Computed values

Q: What does transition-state theory on optB88-vdW//r²SCAN+rVV10 give for the reaction [C6H5S]* + MoCl5 → Cl* + [C6H5S]MoCl4 at a full inhibitor layer of benzenethiol (bound by PhSH + OH* → C6H5S* + H2O; 2.7 per nm²), less one molecule per cell, on amorphous Al2O3 film surface with an areal OH density of 7.2/nm² (1.11 nm² surface unit cell, gas-phase pressure of 10 Pa) (remark: not checked against measurements; an unconfirmed saddle; one patch of a glass that a learned potential made; the slab has a lower form; with estimated vibrations)?
A: The Arrhenius activation energy of the reaction from the adsorbed state (400 °C) is 0.68 eV, the log10 of the rate constant of the reaction from the adsorbed state in s⁻¹ (400 °C) is 8.1, the log10 of the reverse rate constant in s⁻¹ (400 °C) is 9.4 and the log10 of the reaction probability per collision (400 °C) is 0.0.

Task: estimate the transition-state theory on ωB97M-V//r²SCAN+rVV10 result for the reaction O-H* + TiI4 → O-TiI3* + HI on methylated amorphous SiO2 (a model of SiOCH), with 2.8 Si-CH3 and 1.4 OH per nm² (1.45 nm² cell, gas at 10 Pa) (remark: r2SCAN+rVV10 missed its lab check on sticking probabilities; one patch of a glass that a learned potential made; the slab may have a lower form).
Answer: Arrhenius activation energy of the reaction from the adsorbed state (250 °C) 0.44 eV, log10 of the rate constant of the reaction from the adsorbed state in s⁻¹ (250 °C) 8.0, log10 of the reverse rate constant in s⁻¹ (250 °C) 4.1 and log10 of the reaction probability per collision (250 °C) -3.7